compound	symmetry	theory	static index of refraction (electronic only)	ε_∞	n at 589 nm	birefringence in the long-wavelength limit	birefringence value (Δn) at λ = 589 nm	direct absorption edge (α = 1 μm⁻¹) [eV]
YPSe₃S	P-1	r²SCAN+rVV10 shifted to the HSE06 gap	2.49	6.20	2.67	0.188	0.219	2.79